Formula	Space group	System	Theory	Remark	Result	expt.
amorphous Ta2O5 surface bearing 4.7 OH groups per nm²	-	reaction O-H* + Hf(NO3)4 → O-Hf(NO3)3* + HNO3, 1.27 nm² slab cell, gas phase at 10 Pa	transition-state theory on optB88-vdW//r2SCAN+rVV10	r2SCAN+rVV10 missed its lab check on sticking probabilities; one patch of a glass that a learned potential made; the saddle may be that of another motion; the slab has a lower form	Arrhenius activation energy for reaction from the adsorbed state (250 °C) 1.24 eV; base-10 logarithm of the unimolecular rate constant from the adsorbed state in s⁻¹ at 250 °C 1.9; log10 kr (reverse reaction, kr in s⁻¹) at 250 °C 11.9; log10 of the reactive sticking probability at 250 °C 0.0	-
S_Al at the (112)[1-10] symmetric tilt grain boundary in θ-CuAl2	-	most compressed Al substitutional site, solute coverage 1/0.83 nm⁻²	DFT-r2SCAN	not checked against measurements; the solute relaxes over 1 Å off that site	segregation energy relative to a substitutional site in bulk CuAl2 (negative = favorable segregation) 0.15 eV	-
Mo(110), with half a layer of O in threefold hollows (2×1)	-	Zr atom (bonded to 4 N, and to 2 O of the surface) of intact adsorbed Zr(NMe2)4, coverage 0.89 per nm²	r2SCAN ΔSCF on r2SCAN+rVV10 geometries	its lab check passed, but had no case like this; partly dissociated, with a bond stretched by over 18%; its calibration, in a metal, may not carry over; less sure for a transition metal in a compound	Zr 3d5/2 core-electron binding energy (CEBE) from EF on a scale anchored to one measured line 180.82 eV	-
aqueous equilibrium [Au(H2O)2]⁺ + SO4²⁻ ⇌ [Au(SO4)(H2O)]⁻ + H2O	-	ligand, in any protonation state: sulfate	LC-ωPBE-D3(BJ)/SMD//B3LYP-D4 with no outer waters	the same calculation in ωB97M-V/SMD missed its lab check; the method's mean absolute error on like measurements is 8.8 log units	decadic logarithm of the complexation constant at 25 °C 9.0	-
IrO(CH2CHCHCH2)* → Ir(CH2CHCHCH2)* + O* on Ir(111)	-	-	RPBE//rev-vdW-DF2	-	forward activation barrier from the adsorbed reactant 0.32 eV	-
SiO2(101) (α-cristobalite, 4.9 single silanols per nm² as prepared) after adsorption of HF to a coverage of 2.5 per nm²	-	in-plane supercell area: 1.63 nm2	r2SCAN+rVV10	-	mean QTAIM (Bader) atomic charge of added F bonded to 1 Si -0.87 e; mean bonded F-Si interatomic distance, added F attached to 1 Si 1.581 Å	-
dissociative ionization of gaseous Mo(CO)(PF3) by electron impact to give Mo(CO) + PF3⁺ + 2 e⁻	-	-	r2SCAN-D4//ωB97X-D3(BJ)	not checked against measurements; a ground state's spin is unsure	thermodynamic threshold (T = 0 K) 12.66 eV	-
amorphous multicomponent oxide with In, Ga and Zn cations in a mole ratio of 2:2:1	-	O atom (bonded to 2 In, 1 Ga and 1 Zn at 1.83 to 2.44 Å), no defects, quench #1	DFT-r2SCAN	such values missed their lab check; a learned potential made the glass	nuclear quadrupole coupling constant C_Q of ¹⁷O 2.89 MHz; EFG tensor asymmetry 0.45	-
gaseous TaOI⁺	-	doublet, cation of: iodooxotantalum	ωB97X-D3(BJ)	-	Ta–O interatomic distance 1.668 Å; Ta–I interatomic distance 2.519 Å; angle between the Ta–I and Ta–O bonds 105 °	-
ZrO2 in the polar orthorhombic Pca2_1 structure doped with Si at 3.12% of cation sites and containing uncompensated O vacancies at 1.56% of O sites	-	unstressed, one Zr31SiO63 SQS, uniform polarization inversion, SA-type oxygen displacement across the cation planes, Pbcm structure on the path	DFT (LDA)	the same calculation in r2SCAN+rVV10 missed its lab check; real films switch at far lower fields	intrinsic coercive field from the maximum slope of the switching path, forward 14.8 MV/cm; backward intrinsic coercive field (maximum-slope estimate from the switching path) 15.6 MV/cm	-
formation of the Br⁺ fragment ion from gaseous IrOBr2⁺ by neutral loss of IrOBr	-	-	ωB97M-V//ωB97X-D3(BJ)	not checked against measurements; includes a large, rough spin-orbit shift	energy of dissociation at 0 K 4.72 eV	-
amorphous multicomponent oxide with In, Ga and Zn cations in a mole ratio of 1:1:2	-	O atom (bonded to 1 Ga and 2 Zn; 3.00 Å from the defect) at interstitial H (charge +1; as a hydroxyl; nearest metals In at 2.5 Å, Zn at 2.5 Å, Zn at 2.5 Å, Ga at 2.9 Å and In at 3.2 Å)	HSE06 on r2SCAN geometries	such values missed their lab check; a learned potential made the glass	nuclear quadrupole coupling constant C_Q of ¹⁷O 4.55 MHz	-
wurtzite GaN with B on 16.7% of the cation sites	-	(0001) film at +1% biaxial strain, one quasi-random Ga40B8N48 cell	DFT (LDA)	not checked against measurements; linear only in small fields	static dielectric constant perpendicular to c at fixed strain 10.40; static relative permittivity εr along c at constant strain 11.43	-
clean Ru(0001)	-	O atom (in O3Ru; bonded to Ru, and to 2 Ru of the surface) of the adsorbed product of the step RuO4 → RuO3* + O*, at a coverage of 0.99/nm²	RPBE ΔSCF on r2SCAN+rVV10 geometries	its lab check passed, but had no case like this; the product may have lower forms	O 1s core-electron binding energy (CEBE) from EF on a scale anchored to one measured line 529.98 eV	-
acid hydrolysis of the Si–O bond in the SiO2 cluster model Si(OH)3-OSi(OH)3 by aqueous H3O⁺	-	no further explicit waters, etchant at 1 mol/L, associative path	DLPNO-CCSD(T)/CBS//B3LYP-D4 plus ωB97M-V/SMD solvation	this method missed its lab check; with so few waters the separated reactants lie too high, so the etchant seems too reactive	Gibbs free energy of the reactant complex relative to the separated reactants at 25 °C -13.4 kJ/mol; relative Gibbs energy of TS1 (Si-O formation, 25 °C, separated reactants taken as zero) 78.4 kJ/mol; Gibbs free energy change for forming the intermediate adduct from the separated reactants at 25 °C 55.5 kJ/mol; G_rel(TS2) at 25 °C (Si–O bond rupture, isolated reactants = 0) 66.8 kJ/mol; ΔGPC relative to isolated reactants (T = 25 °C) 33.3 kJ/mol	-
surface-bound SiF on the Ni-terminated (100) plane of delta-phase Ni2Si (unit-cell axes b < a < c)	-	periodic surface cell of 1.05 square nanometres	rev-vdW-DF2	not checked against measurements; the surface itself rearranges	E_f/adsorbate (mean) at 12.4 per nm², gas references HF, SiH4 and H2 -1.64 eV; E_f/adsorbate (mean) at 13.4 per nm², gas references HF, SiH4 and H2 -1.54 eV	-
gaseous TeO2Cl2	-	name: dichlorodioxotellurium	PBE0-D3(BJ)//ωB97X-D3(BJ)	not checked against measurements	vertical ionization energy 11.52 eV; adiabatic ionisation energy 10.97 eV; vertical electron affinity EA_v 2.32 eV; VDE of the anion 5.15 eV	-
Ti	No. 194	(01-14) facet, unreconstructed (0001) vicinal	r2SCAN+rVV10 on rescaled PBEsol geometries	not checked against measurements	workfunction 3.78 eV	Ti (hcp, P63/mmc): work function = 4.33 eV
amorphous InGaZnO4	-	O atom (bonded to 2 In, 1 Ga and 1 Zn; 2.99 Å from the defect) at an O vacancy holding two H (charge +2; as one H on metal and a hydroxyl; the missing O was bonded to 1 In, 1 Ga and 1 Zn; nearest metals Ga at 1.8 Å, In at 2.4 Å, Zn at 2.5 Å, Zn at 3.0 Å and Ga at 3.6 Å)	DFT-r2SCAN	such values missed their lab check; a learned potential made the glass	nuclear quadrupole coupling constant C_Q of ¹⁷O -2.06 MHz; EFG tensor asymmetry 0.15	-
regular Si-Si bond plus added chlorine in the near-interface region of SiO2-covered Si(001) (model 2)	-	depth in Si = 1.9 Å, relative to interface 1	DFT-HSE06	one site in one model; a lower state of another sort isn't counted; not checked against measurements	binding energy Eb referenced to an isolated Cl atom, positive for a bound state, with the defect charge unchanged at 0 1.16 eV	-
Al(CH3)2Cl/W(110)	-	-	detailed balance with unit sticking on rev-vdW-DF2	this method missed its lab check on binding energies; some starts fell apart, so it may be short-lived	log10(k_des/s⁻¹) at 200 °C -3.7; log10(k_des/s⁻¹) at 300 °C 0.0; log10(k_des/s⁻¹) at 400 °C 2.6	-
anatase TiO2	I41/amd	Ru on Ti's site	DD-RSH-CAM	-	nearest-neighbour distance dNN of Ru (neighbour: O), charge +4 1.75 Å; Δr(Ru) from the lattice site, q = +4 0.00 Å; nearest-neighbour distance dNN of Ru (neighbour: O), charge +3 1.81 Å; Δr(Ru) from the lattice site, q = +3 0.10 Å; nearest-neighbour distance dNN of Ru (neighbour: O), charge +2 1.85 Å; Δr(Ru) from the lattice site, q = +2 0.09 Å	-
F on O's site in a stack of amorphous SiO2 between Mo(110) electrodes with 1.8 more O per nm²	-	3.2 Å from the electrode's outer plane at interface 1, in the amorphous SiO2, at a site bonded to 2 Mo + 1 Si, 8.9×10¹³ per cm²	DFT-HSE06	one site in one model; the defect moves or rebonds away from this site; includes another atom's leaving its site; includes a wider rearrangement of the stack; only its sign was checked against measurements	Δφbn (positive if EWF rises) 0.35 eV	-
gas-phase oxidative addition Ru(acac)2(CO) + SiH4 → RuH(SiH3)(acac)2(CO)	-	acac: acetylacetonate	PBE0-D3(BJ)//ωB97X-D3(BJ)	the same calculation in ωB97M-V missed its lab check on transition metals' reaction enthalpies; a species has a lower, rearranged form	H(products) − H(reactants) at 298 K -6.9 kJ/mol	-